First-principles data

At the DFT-r2SCAN level, CaIr2Al9 (I4_1/amd, #141) shows a shear modulus G of 53.7 GPa, a Young's modulus of elasticity of 140 GPa, a Poisson's ratio σ of 0.30, a density of 5.59 g/cm^3, a bulk modulus of elasticity of 118 GPa and an AU of 0.18.
At the DFT-r2SCAN level, rhodium sesquioxide (Rh2O3) (Pbca, #61) shows an electron occupation of the 4d subshell per rhodium atom of 7.3, a rhodium 4d band centre (filled states only, valence band top at zero) of -2.63 eV, an electron occupation of the 2p subshell per oxygen atom of 4.8 and an oxygen 2p band centre (filled states only, valence band top at zero) of -5.30 eV.
At the DFT-r2SCAN level, VCrAs2 (Pmc2_1, #26) shows a total magnetic moment per atom of 0.00 Bohr magnetons per atom.
At the DFT-r2SCAN level, LuFe2Si2 (I4/mmm, #139) shows a Lu 5d contribution to N(EF) in states per eV per Lu atom of 0.34, a Lu 4f contribution to N(EF) in states per eV per Lu atom of 0.002, a Fe 3d contribution to N(EF) in states per eV per Fe atom of 0.37 and a Si 3p contribution to N(EF) in states per eV per Si atom of 0.13.